Calculated properties

With r²SCAN, we obtain for a near-interface Ga dangling bond (3 × N back bonds) with SH added, SiO2 on polar GaN faces (0.7 Å from the SiO2/Ga-face GaN(0001) interface (interface 1), on the GaN side) (remark: one site in one model; the passivant also bonds to other atoms; its depth differs with its charge; this method missed its lab check) a S-H bond length (charge state 0) of 1.402 Å, a harmonic S-H stretch wavenumber (charge state 0) of 1864 cm-1 and a harmonic S-D stretch wavenumber (charge state 0) of 1338 cm-1.
With HSE06 on r2SCAN geometries, we obtain for an O atom (of a hydroxyl; neighbours Ga at 1.87 Å (which has 4 O), In at 2.18 Å (6 O); H at 1.028 Å; 1.03 Å from the defect) at interstitial H (charge +1; as a hydroxyl; nearest metals Ga at 2.3 Å, Zn at 2.5 Å, Ga at 2.7 Å, In at 2.7 Å and Ga at 3.0 Å) in amorphous 3:2:1 indium-gallium-zinc oxide (remark: such values missed their lab check; a learned potential made the glass) a quadrupole coupling C_Q of ¹⁷O of 5.08 MHz and a field-gradient asymmetry η of 0.26.